With ωB97X-D3(BJ), we obtain for gaseous W(C6H6)(CO)3⁺ (doublet, cation of: (benzene)tricarbonyltungsten) a minimum Hirshfeld spin population on a single CO ligand of 0.05 and a highest spin population of a single coordinated CO from Hirshfeld analysis of 0.11.
With ωB97X-D3(BJ), we obtain for gaseous Mo(C2H4)(CO)3⁻ (doublet, anion of: tricarbonyl(ethylene)molybdenum) a minimum Hirshfeld spin population on a single CO ligand of -0.02 and a highest spin population of a single coordinated CO from Hirshfeld analysis of 0.30.